Compound & Symmetry & Case & Method & Result \\
\hline
trigonal La2Pd6Zn & P-3m1, #164 & neutral palladium-site vacancy, 27-atom cell & DFT-r2SCAN & density of states within about 0.4 eV of the Fermi level 0.253 states/eV per atom \\
Sr4GaBi & C2/c & In substituting for Bi, 1 in 4 & HISS & density of states within about 0.4 eV of the Fermi level 0.502 states/eV per atom \\
trigonal MoTe8TiW2 & P3m1, #156 & niobium replacing tungsten (site 1 of 2), 1 in 6 & rVV10 & density of states within about 0.4 eV of the Fermi level 0.408 states/eV per atom \\
triclinic Co4Ni2Pd3Pt3 & P1, #1 & - & DFT-HSE06 & density of states within about 0.4 eV of the Fermi level 0.300 states/eV per atom; spin polarisation near the Fermi level -19.93 %; largest spin moment on one atom 2.318 μB \\